Calculated properties

compound	space group	case	method	remark	calculated band gap [eV]	lab value
C4Br4S3	P-1	at 2 GPa	LDA	-	1.11	-
HfTaS2Se2	C2/m, #12	-2.25% biaxial strain in the (100) plane	r²SCAN+rVV10	-	0.00	-
Ga2CrTeO8	Cmmm	-	HSE06	-	2.11	-
CsCuF<sub>6</sub>	R-3, #148	-	B1WC	-	2.46	-
HfZr<sub>2</sub>S<sub>2</sub>Te<sub>3</sub>Se	Cm, #8	Cm order with 38% unlike pairs	rVV10	-	0.00	-
VMnGaC	P63mc	-	PBEsol	-	0.00	-
W<sub>2</sub>MnPtNi<sub>2</sub>	P4mm, #99	-0.8% biaxial strain in the (100) plane	SOGGA	-	0.00	-
BaMgIn<sub>3</sub>	I-4m2, #119	-1.5% uniaxial strain along [100]	PBEsol	-	0.00	-
Sc<sub>2</sub>CoRh<sub>3</sub>Sn<sub>2</sub>	Fmmm, #69	-	HSE12s	-	0.00	-
Ag<sub>3</sub>CrF<sub>7</sub>	Cm, #8	on the lattice of Ag3TiF7	PBEsol+DMFT	-	0.00	-
C<sub>4</sub>Cl<sub>3</sub>CoO<sub>4</sub>Si	R3, #146	-	M11	-	10.86	-
CoPd	R-3m, #166	at 9 GPa	r²SCAN-L	-	0.00	Pd0.5Co0.5 (alloy) at ambient pressure: band gap = 0 eV (metallic, no gap)
ordered MoSSe<sub>0.5</sub>Te<sub>0.5</sub>	P3m1, #156	-2% biaxial strain in the (0001) plane	HSE03	-	0.95	-
YMn3Al3GaO12	R-3	spins parallel	HSE06	-	4.46	-
Fe<sub>5</sub>Al<sub>3</sub>	Im-3m, #229	+1% biaxial strain in the (001) plane	PBEsol	-	0.00	-
Zr<sub>2</sub>Te	Cmcm, #63	-1.5% biaxial strain in the (010) plane	HSEsol+SOC	-	0.00	-
hcp Al	P6<sub>3</sub>/mmc, #194	+0.8% uniaxial strain along [0001]	HSE06	-	0.00	unstrained Al (Fm-3m): band gap = 0 eV (a metal, no gap)
C9H6AuClN3PS3	P-1	at 2 GPa	HSE06+D3	-	3.88	-
HfTaS3Te	P3m1	-	HSE06	-	0.00	-
CoAl<sub>2</sub>	I4/mmm, #139	on the lattice of RuAl2	HISS	-	0.00	-
Co5GaAs	P4/mmm	-	PBEsol	doubtful: it relaxed to a cell whose proportions differ from the given one's by over 8%	0.00	-
ordered Cs<sub>0.5</sub>K<sub>0.5</sub>O<sub>4</sub>Br<sub>0.5</sub>Cl<sub>0.5</sub>	R3m, #160	-	evGW0@r²SCAN	-	8.67	-
Cd<sub>6</sub>SnS<sub>3</sub>Se<sub>4</sub>	Cm, #8	-	HSE06	doubtful	0.42	-
MgCd3SeTe3	R3m	-	PBEsol	-	0.77	-